Computed values

Q: What does rev-vdW-DF2//r2SCAN+rVV10 give for the ligand transfer F* + AlCl(CH3)2 → CH3* + AlFCl(CH3), which hands CH3 to the added Al atom (originally bonded to 5 F; already with 2 CH3 in place of as many F) on α-AlF3(01-12) with one added AlF3 unit (1.92 nm² cell) (remark: r2SCAN+rVV10 missed its lab check on barriers; a higher saddle may lie on the way; other bonds change too)?
A: The reverse barrier from the adsorbed products is 1.28 eV and the overall activation barrier including product desorption (maximum energy increase from any state to a subsequent one) is 2.06 eV.

Task: estimate the r2SCAN ΔSCF on r2SCAN+rVV10 geometries result for a surface O atom (bonded to 2 Ga, and to Zn of the adsorbate; 0.3 Å below the adsorbate-free surface's top heavy atom) beside intact adsorbed ZnMe2 on bare amorphous InGaZnO4 (coverage 0.86 per nm²) (remark: its lab check passed, but had no case like this; one small patch, and a learned potential made the glass; at best metastable, as a reacted form is lower).
Answer: O 1s binding energy (referenced to the vacuum level of the adsorbate-free surface, calibrated to one measured line) 536.52 eV, ΔE_B(O 1s) relative to the substrate line 0.49 eV, initial-state contribution to the O 1s core-level shift relative to the substrate peak 0.32 eV and core-hole screening contribution to the O 1s BE shift relative to the substrate signal 0.17 eV